Calculated properties

Formula & Space group & Method & Result \\
\hline
Pt3Cu2Al & Cmmm & SevenNet-0 (machine-learned potential) & shear modulus (Hill average) 44.53 GPa; Young's modulus (Hill average) 123.8 GPa; Poisson's ratio (Hill average) 0.390; longitudinal speed of sound in a polycrystal 4.113 km/s; transverse speed of sound in a polycrystal 1.750 km/s; elastic Debye temperature 243.9 K \\
Cr2TaWN4 & P3 & v2-sregTM & density of states within about 0.4 eV of the Fermi level 0.475 states/eV per atom; spin polarisation near the Fermi level -6.19 %; largest spin moment on one atom 1.428 μB \\